Within r2SCAN+rVV10, B2 TiTc(100) grown on bcc Mo(100), coincidence cell 4 is found to have an interface separation energy of 8.23 J m-2, a shortest film–substrate distance of 2.67 Å and a contact potential across the interface of 0.205 eV.

Within r2SCAN+rVV10, Pbcn W2C(101) on P63/mmc InSe(0001) (remark: this method failed a lab check: work of separation) is found to have an interface separation energy of 1.70 J m-2.

tetragonal Sn(100) grown on β-WP2(010) was studied in r2SCAN+rVV10, where its interface separation energy equals 1.17 J m-2, its shortest film–substrate distance equals 2.67 Å and its contact potential across the interface equals -0.990 eV.

cubic SrF2(110) grown on tetragonal BaTe2(112) was studied in r2SCAN+rVV10, where its interface separation energy equals 0.538 J m-2, its shortest film–substrate distance equals 2.62 Å and its interfacial dipole shift equals -1.72 eV.

rock-salt LaBi(100) grown on cubic FeRh(100) was studied in r2SCAN+rVV10, where its interface separation energy equals 2.40 J m-2, its shortest film–substrate distance equals 2.51 Å and its contact potential across the interface equals -0.502 eV.

cubic Ar(100) grown on trigonal MgAl2C2(10-11) was studied in r2SCAN+rVV10, where its interface separation energy equals 0.117 J m-2, its shortest film–substrate distance equals 3.32 Å and its interfacial dipole shift equals -0.420 eV.

half-Heusler TaRuSb(110) grown on orthorhombic GeS(001), coincidence cell 2 was studied in r2SCAN+rVV10, where its interface separation energy equals 1.58 J m-2, its shortest film–substrate distance equals 2.37 Å and its interfacial dipole shift equals -0.373 eV.

Within r2SCAN+rVV10, cubic Pd3Sn(111) grown on hexagonal La(0001) is found to have an interface separation energy of 2.96 J m-2, a shortest film–substrate distance of 2.69 Å and a contact potential across the interface of 1.35 eV.